Simulation summary

Task: estimate the r²SCAN result for Ru4GeSi3 (space group Pm).
Answer: density of states within about 0.2 eV of the Fermi level 0.640 states/eV per atom

Q: What does LDA+SOC give for Al2 As1 Bi1 (space group No. 156)?
A: The volume is 26.4 Å³/atom.

Task: estimate the optB88-vdW result for Mn2RuCoGe2 (space group P-6m2).
Answer: magnetic moment 0.93 μB/atom

Q: What does PBEsol give for Ba1 K1 Nb1 O6 Zr1 (space group No. 216) (under biaxial strain of +1.6% in the (001) plane)?
A: The calculated band gap is 2.21 eV.